We ran optB88-vdW//rev-vdW-DF2 on the CCC(CH$_2$)CO* fragmentation step giving CH$_2$CCC* + CO* on an Ru(10$\bar{1}$5) slab (remark: the same calculation in rev-vdW-DF2 missed its lab check) and found that its activation barrier relative to the adsorbed reactant is 0.86 eV. When the reaction Ir(cyclo[CH2CHCHCHCHCH])(MeCp)* → Ir(MeCp)* + cyclo[CH2CHCHCHCHCH]* on Ir(211) is calculated with RPBE//rev-vdW-DF2 (remark: a pose with a barely broken bond is lower; an earlier saddle may be higher; the top lies below the separated reactants or products), the activation barrier relative to the adsorbed reactant is -0.06 eV. We ran optB88-vdW//rev-vdW-DF2 on the reaction (EtCp)* → cyclo[C(CHCH3)CHCHCHCH]* + H* on Rh(111) (remark: the same calculation in rev-vdW-DF2 missed its lab check) and found that its activation barrier relative to the adsorbed reactant is 0.43 eV. We ran r²SCAN+rVV10//rev-vdW-DF2 on cleavage of hydrogen from surface-bound CNH, with CN and H both staying adsorbed, on Mo$_5$Si$_3$(110) terminated by silicon (remark: the same calculation in rev-vdW-DF2 missed its lab check) and found that its activation barrier relative to the adsorbed reactant is 0.78 eV. We ran optB88-vdW//rev-vdW-DF2 on the reaction Ti(N(CH3)2)2(C2H4)Cl* → Ti(N(CH3)2)2Cl* + C2H4* on Al-terminated Al3Ti(110) (remark: the same calculation in rev-vdW-DF2 missed its lab check; DFT didn't follow the whole path) and found that its activation barrier relative to the adsorbed reactant is 0.61 eV. We ran r²SCAN+rVV10//rev-vdW-DF2 on *CH$_2$CHCH$_2$ → *CH$_2$CHCH + *H over Ni(111) (remark: the same calculation in rev-vdW-DF2 missed its lab check) and found that its activation barrier relative to the adsorbed reactant is 0.59 eV. When the reaction TiBr* → Ti* + Br* on Al-terminated γ-TiAl(110) is calculated with RPBE//rev-vdW-DF2 (remark: the top lies below the separated reactants or products), the activation barrier relative to the adsorbed reactant is 0.87 eV. When formation of cyclo[C(O)CH$_2$CHCHCHCHCH$_2$CH]* and H* from cyclo[CH(O)CH$_2$CHCHCHCHCH$_2$CH]* on the Cu(111) facet is calculated with RPBE//rev-vdW-DF2, the activation barrier relative to the adsorbed reactant is 0.72 eV. When CCN(ads) → C2(ads) + N(ads) on CoSi(100) with mixed Co/Si termination is calculated with RPBE//rev-vdW-DF2, the activation barrier relative to the adsorbed reactant is 1.64 eV. We ran r²SCAN+rVV10//rev-vdW-DF2 on the reaction CH3C(CH3)N* → CH3C(CH2)N* + H* on N-terminated ε-TaN(10-11) (remark: the same calculation in rev-vdW-DF2 missed its lab check) and found that its activation barrier relative to the adsorbed reactant is 0.65 eV. When the reaction Rh(Me-amd)(CO)2* → Rh(CO)2* + Me-amd* on Al/Rh-terminated RhAl(110) (Me-amd: N,N'-dimethylacetamidinate) is calculated with r²SCAN+rVV10//rev-vdW-DF2 (remark: the same calculation in rev-vdW-DF2 missed its lab check), the activation barrier relative to the adsorbed reactant is 0.09 eV and the transition-state energy relative to the gas-phase reactant is -3.32 eV. When the dissociation of adsorbed Si(CH$_3$)$_3$(N(CH$_3$)$_2$) into adsorbed Si(CH$_3$)$_3$ and adsorbed N(CH$_3$)$_2$ on Mo(110) is calculated with RPBE//rev-vdW-DF2 (remark: a lower path, on which other bonds change too, may exist; only an estimate, as no saddle converged; the reactant is unbound in this method, so this means little), the activation barrier relative to the adsorbed reactant is 1.27 eV.